Calculated properties

According to r2SCAN+rVV10, Ba4In8Ge15 (R3) has a density of 5.99 g/cm³, an energy above competing phases of -17 meV/atom and a cohesive energy of 3.72 eV/atom. At the r2SCAN level, MnNi4Al3 (Im-3m) shows a density of 6.48 g/cm³, an energy above competing phases of 24 meV/atom, a cohesive energy of 4.64 eV/atom and a states at Fermi level of 0.37 per eV per atom. At the r2SCAN+rVV10 level, KSr3Cd2Ga3Ge18 (R3) shows a density of 5.39 g/cm³, an energy above competing phases of 59 meV/atom and a cohesive energy of 3.61 eV/atom. According to r2SCAN+rVV10, Rb2GeCl6 (Fm-3m) has a density of 3.20 g/cm³, an energy above competing phases of -52 meV/atom and a cohesive energy of 3.22 eV/atom.